First-principles data

sodium antimony disulfide, film with its surfaces parallel to the (001) planes, about 11 Å thick, with Li for the outermost Na / r2SCAN / electron affinity 4.4 eV
TiV2WSi8 [#3], neutral vacant Si site (Va_Si) (site 1 of 8), 36-atom cell / PBEsol / density of states within about 0.4 eV of the Fermi level 0.439 states/eV per atom
TiRh6Al5 [#65], neutral vacant Al site (Va_Al) (site 1 of 3), 36-atom cell / r²SCAN+rVV10 / density of states within about 0.4 eV of the Fermi level 0.293 states/eV per atom
CaCoO [#131] / r2SCAN / theoretical band gap 0.0 eV
Hf2WSi2 (100) surface [#127], 6.6 Å film / HSE06 / theoretical band gap 0.0 eV
Ag2ZnAsSe3S [#1] / r2SCAN / density of states within about 0.4 eV of the Fermi level 0.307 states/eV per atom / energy of mixing from Ag2ZnAsS4 and Ag2ZnAsSe4 in the I-4 structure 1.633 meV/atom
Cu7BiO12 [#204], neutral H interstitial (H_i), 40-atom cell / r2SCAN / density of states within about 0.4 eV of the Fermi level 0.354 states/eV per atom
MgHfSb [P4/nmm] / PBEsol / elastic constant C33 159.8 GPa / elastic constant C44 33.06 GPa / Poisson's ratio (Hill average) 0.278 / longitudinal speed of sound in a polycrystal 4.064 km/s / transverse speed of sound in a polycrystal 2.255 km/s / elastic Debye temperature 265.9 K
Cu2InMnSe4 [#121], Ni substituting for Mn (Ni_Mn), 1 in 4 / r²SCAN+rVV10 (remark: doubtful: it includes the strain energy of another functional's geometry) / substitution energy 1.5 eV
ordered LiAlSe0.5Te1.5 [#5] / MACE-MPA-0+D3(BJ) (machine-learned potential) / bulk modulus 38 GPa
hafnium tetraiodide [#2], neutral vacant Hf site (Va_Hf), 30-atom cell, Hf-rich / HSE06+D3(BJ) (remark: doubtful: it includes the strain energy of another functional's geometry) / formation energy 6.5 eV
lanthanum orthoantimonate [#15] / PBEsol / theoretical widest gap near the Fermi level 2.404 eV / theoretical gap between filled and empty levels 2.404 eV
Pb2CdI6 [#162] / TASK / hole mass (harmonic mean over directions) 0.875 m_e
VRh3Ga2 [P4/mmm], (110) surface, 4.0 Å film / r2SCAN / surface energy 2.0 J/m²
Hf2Nb2CN3 [#123] / r2SCAN / lattice constant a 4.478 Å / lattice constant c 4.515 Å
lead metastannate (11-20) surface [#167], 8.7 Å film / PBEsol / ionization potential 5.7 eV
ordered Sn0.5Ge0.5Se [#14], 2D sheet, 1 layer / r²SCAN+rVV10 / ionization potential 4.8 eV
AcLaTl2Se4 [#10] / PBEsol / formation energy -1.4 eV per atom
Sc3GeTe2 [#70] / LDA (remark: doubtful: it includes the strain energy of another functional's geometry) / formation energy -1.2 eV per atom
ScZr2NbC4 [Imma] / HSE12s+SOC / density of states within about 0.4 eV of the Fermi level 0.134 states/eV per atom
PdSe6Cl2 [#14], Sb substituting for Se (Sb_Se) (site 1 of 3), 1 in 24 / rVV10 / theoretical widest gap near the Fermi level 0.247 eV / theoretical gap between filled and empty levels 0.247 eV
SrLaO4 [Cm], (010) surface, 10.1 Å film / PBEsol / theoretical band gap 0.0 eV
Ti2Nb2In, film with its surfaces parallel to the (010) planes, about 11 Å thick (on the ordered crystal's own axes), with Ga for the outermost In / PBEsol / work function 4.2 eV
MgRuGa (110) surface [#107], 11.2 Å film / HSEsol+SOC / density of states within about 0.2 eV of the Fermi level 0.391 states/eV per atom
CsTiTe2 [#15] / HSE06 / theoretical widest gap near the Fermi level 1.932 eV / theoretical gap between filled and empty levels 1.932 eV / largest spin moment on one atom 0.964 μB
Zr4Nb4BiSb3 [#38] / PBEsol / density of states within about 0.4 eV of the Fermi level 0.556 states/eV per atom / highest zone-centre vibration of the computed cell 252.2 cm⁻¹ / energy of mixing from ZrNbSb and ZrNbBi in the I4/mmm structure 4.338 meV/atom
SrAg2Te2 [#139] / r2SCAN / theoretical band gap 1.0 eV
Ti6VMoC6N2 [Pm] / GAM (remark: doubtful: it includes the strain energy of another functional's geometry) / energy of mixing from Ti3MoC3N and Ti3VC3N in the R3m structure 0.355 meV/atom
TiVO4 [Pmc21], (110) surface, 10.4 Å film / HSE06 / net magnetic moment 0.2 μB per atom
AgIn5, (010) film, about 13 Å thick, with Ga for the outermost In / PBEsol / work function 4.5 eV
Pb3Sn2S4Se [I4mm] / HSE06 (remark: doubtful: it includes the strain energy of another functional's geometry) / formation energy -0.5 eV per atom
MnFe2CoNi2 (110) surface [#123], 6.9 Å film / MACE-MPA-0 (machine-learned potential) / surface energy 2.3 J/m²